First-principles data

According to harmonic transition-state theory on rev-vdW-DF2, CH₃CH₂CH₂CH₂* → CH₃CH₂CHCH₂* + H* on Ru(0001) (remark: this method missed its lab check on barriers) has a log10 k_fwd (s⁻¹) at 200 °C of 12.7, a log10 k_fwd (s⁻¹) at 300 °C of 12.8, a log10 k_fwd (s⁻¹) at 400 °C of 12.8 and a log10 k_b (s⁻¹ per site, unit coverages) at 300 °C of 7.3.

According to harmonic transition-state theory on RPBE//rev-vdW-DF2, the reaction MoCp(CO)2* → Mo(CO)2* + (Cp)* on Mo(110) (remark: a much lower path may exist; DFT didn't follow the whole path) has a log10 k_fwd (s⁻¹) at 200 °C of -8.5, a log10 k_fwd (s⁻¹) at 300 °C of -4.8, a log10 k_fwd (s⁻¹) at 400 °C of -2.1 and a log10 k_b (s⁻¹ per site, unit coverages) at 300 °C of 2.8.